DFT results

## metathesis reaction PtHCl(CO)2 + SiH4 → PtH2(CO)2 + SiH3Cl in the gas phase
ωB97M-V//ωB97X-D3(BJ) results
remark: not checked against measurements
ΔH of reaction at 298 K: -45.1 kJ/mol
ΔG_rxn (100 °C, 1 bar): -49.7 kJ/mol
ΔG_rxn (200 °C, 1 bar): -51.3 kJ/mol
ΔG_rxn (300 °C, 1 bar): -52.9 kJ/mol
ΔG_rxn (400 °C, 1 bar): -54.7 kJ/mol

## lone Zn ad-atom on Ir(100)
transition-state theory on r2SCAN+rVV10 results
remark: this method missed its lab check on barriers
k_hop per path along the easiest direction (T = 25 °C): 0.60 s⁻¹
k_hop per path along the easiest direction (T = 100 °C): 230 s⁻¹
k_hop per path along the easiest direction (T = 250 °C): 200000 s⁻¹
k_hop per path along the easiest direction (T = 400 °C): 8.7e+06 s⁻¹

## amorphous In-Ga oxide (In:Ga = 1:1), O atom (bonded to 1 In and 2 Ga; 2.02 Å from the defect) at interstitial H (charge +1; as a hydroxyl; nearest metals In at 2.5 Å, Ga at 2.7 Å, In at 2.7 Å, In at 2.8 Å and Ga at 2.9 Å)
r²SCAN results
remark: such values missed their lab check; a learned potential made the glass
electric quadrupole coupling constant C_Q of the O-17 nucleus: 4.08 MHz
ηQ: 0.46

## gas-phase reaction Ca(C5Me5)2 → Ca(C5Me5) + C5Me5
ωB97M-V//PBE0-D3(BJ) results
remark: not checked against measurements
ΔG_rxn at 700 K and 1 bar: 230 kJ/mol